{"formula": "interstitial B at the Σ3 (112)[1-10] symmetric tilt grain boundary in fluorite CoSi2", "case": "one solute atom per 1.04 nm²", "xc": "GGA-PBEsol", "remark": "not checked against measurements; it's nearly two separate defects in one place", "segregation energy from its most stable form, which pushes one Co off its site into an interstice, in bulk CoSi2 (negative if bound) (most stable site) [eV]": -0.29}